Simulation summary

Formula, Functional, Remark, Result
amorphous Si64Y36 oxide, r2SCAN with HSE06's shift, a learned potential made the glass, calculated optical gap E_opt from Tauc extrapolation 6.47 eV; index of refraction at 633 nm 1.670
a-Si0.68B0.23Al0.09O1.84, r2SCAN meta-GGA, a learned potential made the glass, dielectric constant κ (static) 3.97
amorphous Sn54Ga25In21 oxide, r2SCAN meta-GGA, a learned potential made the glass, dielectric constant κ (static) 14.1
amorphous Si91P9 oxide, r2SCAN meta-GGA, a learned potential made the glass, dielectric constant κ (static) 3.86
a-Sb0.57Te0.43, r2SCAN with HSE06's shift, "a learned potential made the glass; this method failed a lab check: Tauc gap, between like materials", calculated optical gap E_opt from Tauc extrapolation 0.371 eV
"a-Si-N (5 at.% N, balance Si, 2.368 g/cc)", r2SCAN meta-GGA, a learned potential made the glass, dielectric constant κ (static) 15.9
"amorphous aluminum lanthanum hafnium yttrium oxynitride (La/(Al+La+Hf+Y) = 0.26, Hf/(Al+La+Hf+Y) = 0.1, Y/(Al+La+Hf+Y) = 0.05, N/(N+O) = 0.23)", r2SCAN+rVV10, a learned potential made the glass, material density 4.995 g/cm³; modulus of elasticity in tension 116 GPa; average cation CN 5.12; mean nearest-neighbour bond distance 2.120 Å; energy of formation -2.97 eV per atom
amorphous Ta37Hf35Ge22W6 oxide, r2SCAN meta-GGA, a learned potential made the glass, dielectric constant κ (static) 13.9
amorphous As35Se34S31, r2SCAN with HSE06's shift, a learned potential made the glass, index of refraction at 1550 nm 2.641
amorphous Sn80In13Ga7 oxide, r2SCAN with HSE06's shift, a learned potential made the glass, index of refraction at 633 nm 2.095
a-Al0.4Si0.4Ba0.2O1.6, r2SCAN+rVV10, a learned potential made the glass, material density 3.277 g/cm³; modulus of elasticity in tension 72.2 GPa; average cation CN 4.83; mean nearest-neighbour bond distance 2.078 Å; energy of formation -3.17 eV per atom
a-Sb0.46Te0.54, r2SCAN with HSE06's shift, "a learned potential made the glass; this method failed a lab check: Tauc gap, between like materials", calculated optical gap E_opt from Tauc extrapolation 0.558 eV
a-Ga0.11Te0.05Se0.84, r2SCAN+rVV10, a learned potential made the glass, material density 4.404 g/cm³; modulus of elasticity in tension 14.7 GPa; mean coordination 2.31; mean nearest-neighbour bond distance 2.404 Å; energy of formation -0.0833 eV per atom
a-Zr0.93Al0.07O1.96, r2SCAN with HSE06's shift, a learned potential made the glass, calculated optical gap E_opt from Tauc extrapolation 5.05 eV; index of refraction at 633 nm 2.179
a-Ge0.29Sb0.11S0.6, r2SCAN+rVV10, a learned potential made the glass, material density 3.295 g/cm³; modulus of elasticity in tension 21.8 GPa; mean coordination 2.66; mean nearest-neighbour bond distance 2.318 Å; energy of formation -0.239 eV per atom
a-Ga0.24Te0.76, r2SCAN+rVV10, a learned potential made the glass, material density 5.460 g/cm³; modulus of elasticity in tension 22.7 GPa; mean coordination 2.86; mean nearest-neighbour bond distance 2.725 Å; energy of formation -0.131 eV per atom